Q: What does r²SCAN give for ZrTiCu2Si4 in P4mm?
A: The formation energy per atom is -0.5 eV per atom.

Task: estimate the rev-vdW-DF2 result for SnTaS3Se in P3m1.
Answer: formation energy per atom -0.7 eV per atom